First-principles data

## amorphous InGaZnO4 of low density (5.24 g/cm³), In atom (neighbours O at 2.06, 2.11, 2.12, 2.13 and 2.13 Å; nearest metal In at 3.19 Å; 3.07 Å from the defect) at interstitial H (charge 0; as H on metal; nearest metals Zn at 1.7 Å, In at 2.2 Å, Zn at 2.5 Å, Ga at 2.8 Å and In at 3.1 Å)
LAK on r2SCAN geometries results
remark: a learned potential made the glass; the structure isn't a minimum in HSE06; the isotropic part lacks core polarization; this form is never the stable one in HSE06
A_iso(¹¹⁵In): -46.4 MHz
¹¹⁵In hyperfine interaction along the principal axis of weakest coupling: -45.6 MHz
¹¹⁵In hyperfine coupling tensor principal component (intermediate in magnitude): -46.3 MHz
¹¹⁵In hyperfine interaction along the principal axis of strongest coupling: -47.5 MHz